Relaxed structures from a DFT study of Ruddlesden-Popper Sr5Ti4O13 with 4 Pb for Sr in 2 formula units; lowest arrangement found, stress-free

They can include metastable forms, forms that only their symmetry keeps from distorting, and reference structures, such as a clean host or a free molecule. Many lattices were held, and may come from another functional. Learned potentials proposed many of the starting structures, and made any amorphous part.

A crystal, started in the Ruddlesden–Popper n = 4 structure (Pb2Sr3Ti4O13), loosely relaxed in PBEsol with the lattice free:
{"group": "P2/c", "cell": {"a": 18.27, "b": 5.502, "c": 5.531, "beta": 96.49}, "sites": [["O", "2f", 0.5, 0.2297, 0.25], ["O", "4g", 0.0713, 0.2, 0.1076], ["O", "4g", 0.1744, 0.4723, 0.8532], ["O", "4g", 0.185, 0.0324, 0.4184], ["O", "4g", 0.2857, 0.2702, 0.1717], ["O", "4g", 0.3888, 0.016, 0.9439], ["O", "4g", 0.3974, 0.4839, 0.4791], ["Pb", "4g", 0.0717, 0.2376, 0.5308], ["Sr", "2f", 0.5, 0.2496, 0.75], ["Sr", "4g", 0.2879, 0.2529, 0.6617], ["Ti", "4g", 0.1777, 0.248, 0.1055], ["Ti", "4g", 0.3928, 0.2501, 0.202]]}

A crystal, started in the Ruddlesden–Popper n = 4 structure (Pb2Sr3Ti4O13), relaxed in PBEsol with the lattice free:
{"group": "P-1", "cell": {"a": 5.54, "b": 5.54, "c": 18.118, "alpha": 92.16, "beta": 96.45, "gamma": 91.07}, "sites": [["O", "2i", 0.0175, 0.4991, 0.1078], ["O", "2i", 0.0561, 0.9995, 0.1116], ["O", "2i", 0.0915, 0.0691, 0.3216], ["O", "2i", 0.106, 0.1684, 0.5677], ["O", "2i", 0.13, 0.5651, 0.3199], ["O", "2i", 0.182, 0.2237, 0.7843], ["O", "2i", 0.2407, 0.2415, 0], ["O", "2i", 0.3323, 0.289, 0.2158], ["O", "2i", 0.3736, 0.4634, 0.6737], ["O", "2i", 0.3843, 0.3222, 0.4325], ["O", "2i", 0.4054, 0.9703, 0.6797], ["O", "2i", 0.4456, 0.9639, 0.8925], ["O", "2i", 0.4835, 0.4644, 0.8956], ["Pb", "2i", 0.0394, 0.7447, 0.5664], ["Pb", "2i", 0.4635, 0.7531, 0.4312], ["Sr", "2i", 0.1609, 0.7316, 0.7848], ["Sr", "2i", 0.2489, 0.7512, 0.0001], ["Sr", "2i", 0.3407, 0.7666, 0.2144], ["Ti", "2i", 0.1127, 0.223, 0.6762], ["Ti", "2i", 0.2009, 0.2462, 0.8921], ["Ti", "2i", 0.3003, 0.255, 0.1081], ["Ti", "2i", 0.3848, 0.2748, 0.3242]]}

A crystal, started in the Ruddlesden–Popper n = 4 structure (Pb2Sr3Ti4O13), relaxed in r2SCAN+rVV10 with the lattice free:
{"group": "P-1", "cell": {"a": 5.556, "b": 5.556, "c": 18.087, "alpha": 92.34, "beta": 96.32, "gamma": 91.06}, "sites": [["O", "2i", 0.0257, 0.5098, 0.1081], ["O", "2i", 0.0454, 0.0098, 0.1106], ["O", "2i", 0.1005, 0.0611, 0.3232], ["O", "2i", 0.1126, 0.1663, 0.5669], ["O", "2i", 0.1132, 0.5559, 0.3201], ["O", "2i", 0.1819, 0.2193, 0.7839], ["O", "2i", 0.2434, 0.2445, 0], ["O", "2i", 0.3284, 0.2889, 0.2161], ["O", "2i", 0.3821, 0.3301, 0.4332], ["O", "2i", 0.3904, 0.4466, 0.674], ["O", "2i", 0.3957, 0.953, 0.6794], ["O", "2i", 0.456, 0.9718, 0.8924], ["O", "2i", 0.4749, 0.4723, 0.8943], ["Pb", "2i", 0.0399, 0.7439, 0.5661], ["Pb", "2i", 0.4616, 0.7557, 0.4332], ["Sr", "2i", 0.1628, 0.7296, 0.7845], ["Sr", "2i", 0.2494, 0.7506, 0.0001], ["Sr", "2i", 0.3374, 0.7704, 0.2152], ["Ti", "2i", 0.1166, 0.2207, 0.6757], ["Ti", "2i", 0.2021, 0.2444, 0.8919], ["Ti", "2i", 0.2985, 0.2563, 0.1082], ["Ti", "2i", 0.3828, 0.2789, 0.3244]]}

A crystal, started in the Ruddlesden–Popper n = 4 structure (Pb2Sr3Ti4O13), relaxed in LDA with the lattice free:
{"group": "P-1", "cell": {"a": 5.473, "b": 5.473, "c": 17.98, "alpha": 92.22, "beta": 96.4, "gamma": 90.67}, "sites": [["O", "2i", 0.0168, 0.4941, 0.1077], ["O", "2i", 0.0607, 0.9947, 0.1111], ["O", "2i", 0.0858, 0.0748, 0.3219], ["O", "2i", 0.1063, 0.167, 0.5674], ["O", "2i", 0.1387, 0.5704, 0.3205], ["O", "2i", 0.1796, 0.2244, 0.7841], ["O", "2i", 0.2421, 0.2423, 0], ["O", "2i", 0.3324, 0.2872, 0.216], ["O", "2i", 0.3656, 0.4714, 0.6734], ["O", "2i", 0.3836, 0.3218, 0.4328], ["O", "2i", 0.4106, 0.9788, 0.6794], ["O", "2i", 0.4404, 0.9631, 0.8924], ["O", "2i", 0.4843, 0.4633, 0.8951], ["Pb", "2i", 0.0424, 0.7412, 0.5657], ["Pb", "2i", 0.4608, 0.7558, 0.4313], ["Sr", "2i", 0.1647, 0.7278, 0.7847], ["Sr", "2i", 0.2494, 0.7507, 0.0001], ["Sr", "2i", 0.3379, 0.7693, 0.2143], ["Ti", "2i", 0.1142, 0.2207, 0.6758], ["Ti", "2i", 0.2044, 0.2419, 0.8921], ["Ti", "2i", 0.296, 0.2586, 0.1082], ["Ti", "2i", 0.3827, 0.2764, 0.3246]]}

A crystal, started in the Ruddlesden–Popper n = 4 structure (26 O, 4 Pb, 6 Sr and 8 Ti atoms), relaxed in PBEsol with the lattice free:
44
Lattice="3.9475 3.8799 0.1124 3.9475 -3.8798 0.1122 -2.4868 -1.9405 -18.0856" pbc="T T T"
O 1.443 -5.751 -17.961
Sr -0.444 -3.864 -18.018
O 1.439 -1.982 -17.961
Sr -0.443 0.016 -18.011
O -0.586 -2.066 -16.08
O 1.252 0.014 -16.069
O 1.531 -3.866 -15.967
Ti 1.503 -1.921 -16.009
O 3.361 -1.786 -15.973
Ti 5.451 -1.927 -15.902
O 1.327 -1.889 -14.081
Sr 3.428 -3.864 -14.042
O 5.268 -1.964 -13.969
Sr 3.412 0.014 -14.028
O -0.711 -1.781 -12.262
O 1.082 -3.866 -12.172
O 3.235 -2.073 -12.143
Ti 1.432 -1.936 -12.12
O 1.36 0.014 -12.098
Ti 5.382 -1.915 -12.017
O 1.088 -1.96 -10.185
Pb 3.647 -3.86 -10.131
O 5.037 -1.893 -10.076
Pb 3.623 0.01 -10.087
O 0.391 0.063 -7.763
Pb 1.785 -1.928 -7.69
Pb 1.816 1.957 -7.746
O 4.341 -0.032 -7.648
Ti 0.054 0.031 -5.824
O 4.033 1.955 -5.756
O 2.194 -0.168 -5.695
Ti 4 0 -5.705
O 4.384 -1.924 -5.645
O 6.142 0.201 -5.586
O 0.126 -0.036 -3.869
Sr 2.05 -1.924 -3.782
O 4.078 0.066 -3.757
Sr 2.091 1.957 -3.8
O 3.83 -1.925 -1.878
Ti 0.125 0.026 -1.926
O 2.009 0.163 -1.869
O 5.956 -0.134 -1.753
Ti 4.072 0.008 -1.808
O 4.13 1.954 -1.758
